InGaZnO4 in a low-density amorphous state at 5.24 g/cm³, In atom (with a share of the trapped electrons; neighbours O at 2.12, 2.15 and 2.23 Å; nearest metal Ga at 2.72 Å; 3.9 Å from the defect) at an O vacancy holding one H (charge -1; as H on metal; the missing O was bonded to 2 In and 1 Ga; nearest metals Ga at 1.8 Å, In at 2.2 Å, In at 2.5 Å, Ga at 3.2 Å and In at 3.5 Å) / LAK on r²SCAN geometries (remark: such values missed their lab check, which had only other elements; a learned potential made the glass; metals trap two of the electrons, and in HSE06 such forms are almost never as stable as charge +1; includes a lasting rearrangement of the glass) / quadrupole coupling C_Q of ¹¹⁵In: -319 MHz / field-gradient asymmetry η: 0.68